Computed values

| Crystal | Space group | Functional | Shortest Ca–Cl distance [Å] | Shortest Ca–Br distance [Å] | Shortest Rb–Br distance [Å] |
|---|---|---|---|---|---|
| RbCaBr₂Cl | P4/mbm, tetragonal | r2SCAN+rVV10 | 2.69 | 2.85 | 3.46 |